Computed values

LDA predicts that Cl replacing N (next to 1 Ti and 5 Zr) in ordered Zr₀.₇₅Ti₀.₂₅N (P4/mmm) (1 in 16) has an electronic DOS in a window of about ±0.4 eV centered on the Fermi energy of 0.396 states/eV per atom.
PBE predicts that Ta at a substitutional site in fcc Sc (1 in 27) has an electronic DOS in a window of about ±0.4 eV centered on the Fermi energy of 1.778 states/eV per atom.
r2SCAN+rVV10 predicts that Sb substituting for Nb in NbWS4 (P-6m2) (1 in 4) has an electronic DOS in a window of about ±0.4 eV centered on the Fermi energy of 0.221 states/eV per atom.
PBEsol gives Zn substituting for Bi in a sheet of BiOBr (1 in 8) (remark: doubtful) a work function Φ of 7.23 eV.
r2SCAN gives the (111) Fe3 Ge1 surface (Pm-3m) (8.4 Å film) a work function Φ of 4.63 eV.
r2SCAN gives the (10-10) wurtzite MgS surface (P6₃mc) (7.0 Å film) an IP of 6.69 eV.
PBEsol gives Sn replacing Nb in Nb1 Sb1 Te4 (P2/m) (1 in 4) a ΔE_sub of 0.49 eV.
PBE gives the (110) surface of TiSi (Fm-3m) (7.1 Å film) (remark: doubtful: it includes the strain energy of another functional's geometry) a surface energy of 1.99 J m-2.